Simulation summary

Compound & Symmetry & Theory & DOS within ~0.4 eV of E$_F$ [states/eV per atom] \\
\hline
MoRh$_2$ & Pnma & DFT (PBEsol) & 0.676 \\